Task: estimate the harmonic transition-state theory on optB88-vdW//rev-vdW-DF2 result for the reaction CCHCHCCHC* → CHCCHCHC* + C* on Rh(111) precovered with 4.0 CO per nm² (1.01 nm² cell) (remark: the same calculation in rev-vdW-DF2 missed its lab check on clean surfaces' barriers).
Answer: log₁₀ of the forward rate constant k_f (s⁻¹) at 200 °C 0.5, log₁₀ of the forward rate constant k_f (s⁻¹) at 300 °C 2.9, log₁₀ of the forward rate constant k_f (s⁻¹) at 400 °C 4.5 and 300 °C reverse rate constant per site at unit coverages, log10(k/s⁻¹) 2.8

Q: What does harmonic transition-state theory on optB88-vdW//rev-vdW-DF2 give for RuO3(OH)* dissociation into RuO3* and OH* on Ru(0001) (remark: the same calculation in rev-vdW-DF2 missed its lab check on barriers)?
A: The log₁₀ of the forward rate constant k_f (s⁻¹) at 200 °C is 12.1, the log₁₀ of the forward rate constant k_f (s⁻¹) at 300 °C is 12.3, the log₁₀ of the forward rate constant k_f (s⁻¹) at 400 °C is 12.4 and the 300 °C reverse rate constant per site at unit coverages, log10(k/s⁻¹) is 8.3.